| compound | symmetry | theory | average distance from the N site to its 4 nearest neighbors [Å] |
|---|---|---|---|
| InAl3N2As2 | Cm | r2SCAN | 2.109 |
| ordered In1.5Al0.5NAs | C2, monoclinic | r2SCAN | 2.136 |
| AlNO4 | P21, monoclinic | HSE06 | 1.349 |
| GaAl3PN3 | Pm, monoclinic | r2SCAN | 1.950 |
| Ga3AlAsN3 | Pm | r2SCAN | 2.015 |